Simulation summary

We ran HSE06+D3 on Xe [Fm-3m] and found that its lattice parameter a is 6.614 Å, its volumetric mass density is 3.014 g/cm³, its ⟨dNN⟩ is 4.677 Å and its d_min(Xe–any atom) is 4.677 Å. Measurements on Xe (Fm-3m) find a = 6.35 Å (fcc, below -111.76 C). Measurements on Xe (fcc, Fm-3m) find a density of 3.784 g/cm³ (4 K).
We ran rVV10 on Zr3HfCN3 [P4/mmm, No. 123] and found that its density of electronic states g(E) within roughly 0.2 eV on either side of the Fermi level is 0.310 states/eV per atom.
We ran MACE-MPA-0 (machine-learned potential) on Mn2Hg2SeTe3 [P3m1, No. 156] and found that its softest optical mode frequency at q = 0 (negative if unstable) is 23.63 1/cm.
We ran GLLB-SC on In2AlGa2P4As [Cm] (-1.2% uniaxial strain along [100]) and found that its calculated band gap is 2.00 eV.
We ran rVV10 on C14H9I [Pnma, No. 62] (external pressure of 3 GPa) (remark: doubtful) and found that its electron effective mass is 0.97 m_e.
When Ti4NiGaN2 [P-6m2, No. 187] (-0.5% strain applied along the [1-100] axis) is calculated with DFT-r2SCAN, the avg. transverse strain εT is 0.149 %.
We ran revTPSS on NaLaZr2O6 [P4/mmm, No. 123] and found that its calculated min. direct gap is 3.441 eV.
When K2TiBr4I2 [C2/m, No. 12] (external pressure of 3 GPa) is calculated with SevenNet-l3i5 (machine-learned potential), the cell volume per atom is 30.5 Å3/atom.
When Cu2ZnGeTe3Se [Cm, No. 8] (P1-ordered, unlike-pair fraction 50%) is calculated with BEEF-vdW (remark: doubtful: it includes the strain energy of another functional's geometry), the E − E(Cm order, 50% unlike pairs) is -0.072 meV/atom.
When MnCo2PdNi4 [P-4m2] is calculated with PBEsol+DMFT, the largest long-lived d-shell local moment in the paramagnetic state is 3.235 Bohr magnetons and the instantaneous d-shell moment (maximum over sites) is 3.480 Bohr magnetons.
When Cd3Be2S3Te2 [I-4m2, No. 119] is calculated with PET-OMAD-S (machine-learned potential), the C44 is 30.58 GPa, the Poisson's ratio νH in the Hill approximation is 0.327, the polycrystalline longitudinal sound velocity is 4.272 km/s, the transverse sound velocity vt of the polycrystalline aggregate is 2.167 km/s and the ΘD (elastic) is 252.6 K.
We ran r²SCAN+D3(BJ) on Pt3SSe5 [P31m, No. 157] and found that its cell volume per atom is 20.7 Å3/atom.
We ran DFT-r2SCAN on Mg3PbH2 [Cmcm] and found that its ΘD (elastic) is 301.6 K.
When Ba3La3LuO9 [R3, No. 146] is calculated with HSE06+BSE, the BSE refractive index at 589 nm is 2.083.
When MoNi5Al4 [P4/mmm, No. 123] ((001) biaxial strain, ε = +1.5%) is calculated with DFT-PBEsol, the cell volume per atom is 12.0 Å3/atom.
We ran DFT-r2SCAN on In4Al2Sb3As3 [P-4m2] (+2.4% biaxial strain in the (001) plane) and found that its cell volume per atom is 30.4 Å3/atom.